Computed values

At the DFT-HSE06 level, the Pd-Cu compound Pd₂Cu₇ [P-31m] shows a calculated band gap of 0.00 eV.
At the DFT-r2SCAN level, a (010) film of CN (about 11 Å thick, with Ge for the outermost C) shows a calculated band gap of 0.00 eV.